r²SCAN+rVV10 gives La on Mo's site in 3R-MoS2 [R3m] a distance from the La atom to its nearest neighbour, S (charge -2) of 2.68 Å, a displacement of the La atom from the lattice site (charge -2) of 0.03 Å, a distance from the La atom to its nearest neighbour, S (charge -3) of 2.68 Å and a displacement of the La atom from the lattice site (charge -3) of 0.05 Å.